When orthorhombic Si3C in Pmn2_1 (-1.5% biaxial strain in the (100) plane, other dimensions held) is calculated with PBEsol, the DOS near EF (about ±0.2 eV) is 0.121 states/eV per atom, the total energy per atom referenced to zero strain is 7.316 meV atom⁻¹ and the average in-plane stress (tensile positive) is -5.631 GPa.